First-principles data

| crystal | case | functional | remark | result |
|---|---|---|---|---|
| Si-Si scission by HF(aq) (Si model cluster: Si(SiH3)F2-SiH3) | 6 added explicit waters, c(etchant) = 1 mol/L, along the associative path | ωB97M-V/C-PCM//B3LYP-D4 | this method missed its lab check; in ωB97M-V/SMD it lies below a neighboring minimum, so is no barrier from that side | Gibbs free energy of TS3 (2 H transfers) relative to the separated reactants at 25 °C 66.2 kJ/mol |
| the aqueous cleavage of the Si-O bond of Si(OH)F2-OSiH3 (a cluster model of SiO2) by HF2⁻ with NH4⁺ | 3 further explicit waters, etchant at 1 mol/L, its parts already together, associative path | ωB97M-V/C-PCM//B3LYP-D4 | this method missed its lab check; in ωB97M-V/SMD it lies below a neighboring minimum, so is no barrier from that side | Gibbs free energy of TS3 (2 H transfers) relative to the separated reactants at 25 °C 16.4 kJ/mol; G(TS4) − G(separated reactants) for H transfer at 25 °C 12.0 kJ/mol |